Computed values

* Cl at the Rh(111)/TiN(111) coincidence interface with N-terminated TiN, one solute atom per 1.00 nm², matched at 16:13 surface cells, rotated by 13.9°, TiN strained by -0.4% and -0.4%: PBEsol (remark: the same calculation in r2SCAN missed its lab check; an idealized interface, with no sites tried inside the TiN) Rice-Wang change in the work of separation per solute atom (negative if embrittling) (solute on the TiN fracture surface) -2.72 eV
* heavily arsenic-doped 4H-SiC (P6_3mc) with 1.56% silicon-site substitution (7.6×10²⁰ cm⁻³), periodic array of neutral dopants, site beside 4 C (quasi-cubic), at the undoped r2SCAN lattice, site symmetry 3m, no spin-orbit coupling: r2SCAN (remark: the same calculation in HSE06 missed its lab check; another form is close in energy, and other methods may prefer it) optical effective mass along c (undoped host with as many electrons in rigid bands) 0.556 m_e, optical effective mass perpendicular to c (undoped host with as many electrons in rigid bands) 0.375 m_e
* gas-phase reaction TaF3 → TaF2 + F: r²SCAN-D4//PBE0-D3(BJ) (remark: a ground state's spin is unsure) reaction enthalpy at 298 K 618.6 kJ/mol
* tungsten ad-atom on a single freestanding sheet of 2H-phase WS2: rev-vdW-DF2 (remark: the same atoms are lower as another defect; not checked against measurements) formation energy when neutral (from bcc W) 6.29 eV, formation energy when neutral (W-rich) 6.29 eV, formation energy when neutral (S-rich) 8.78 eV